DFT results

Q: What does DFT-r2SCAN give for EuIr2P (R-3m, #166)?
A: The incompressibility is 164 GPa.

Task: estimate the r2SCAN+rVV10 result for BaBi2Mg2 (P-3m1, #164).
Answer: incompressibility 37 GPa

Q: What does DFT-r2SCAN give for BC5La (C2, #5)?
A: The incompressibility is 169 GPa.

Q: What does DFT-r2SCAN give for CoGa3Ir2Th3 (P-62m, #189) (ISPIN = 1)?
A: The incompressibility is 133 GPa.

Task: estimate the DFT-r2SCAN result for B2CoMgNi2 (P62, #171).
Answer: incompressibility 214 GPa

As measured, NNaO3 (R-3c) has a bulk modulus of 26.7 GPa.
Q: What does DFT-PBE give for NNaO3 (R3m, #160)?
A: The incompressibility is 22 GPa.

Task: estimate the DFT-r2SCAN result for B4ScW (P6/mmm, #191).
Answer: incompressibility 263 GPa

Q: What does DFT-r2SCAN give for As2CeLi2 (P-3m1, #164)?
A: The incompressibility is 52 GPa.

Q: What does DFT-r2SCAN give for Au5Rb (P6/mmm, #191)?
A: The incompressibility is 87 GPa.

Task: estimate the DFT-r2SCAN result for AlAuLu (P-6m2, #187) (ISPIN = 1).
Answer: incompressibility 103 GPa

Q: What does DFT-r2SCAN give for NiPW (P-62m, #189)?
A: The incompressibility is 272 GPa.

Task: estimate the DFT-r2SCAN result for InS2Ta (P63/mmc, #194).
Answer: incompressibility 57 GPa

Task: estimate the DFT-r2SCAN result for C4EuNTa4 (R3m, #160).
Answer: incompressibility 267 GPa

Task: estimate the DFT-r2SCAN result for LiSiY (P63/mmc, #194).
Answer: incompressibility 68 GPa

As measured, ClNaO3 (P213) has a bulk modulus of 25.6 GPa (298 K, adiabatic).
Q: What does DFT-PBE give for cubic ClNaO3?
A: The incompressibility is 23 GPa.

Task: estimate the DFT-r2SCAN result for As4CsRh4Sr (P4/mmm, #123).
Answer: incompressibility 62 GPa